r2SCAN+rVV10 shifted to the HSE06 gap predicts that Ba3NI3 [C2/m, #12] has a refractive index at 589 nm (at 22° from c) of 2.06, a refractive index at 589 nm (at 36° from a) of 2.13 and a refractive index at 589 nm (along b) of 2.16. r²SCAN predicts that TmMo6Se8 Chevrel phase has a bulk modulus of 82 GPa. r²SCAN gives AgZnScF6 [P-31c, #163] an energy of formation of -3.0 eV/atom. r²SCAN gives MgRh3O6 [P2/m, #10] a bulk modulus of 211 GPa.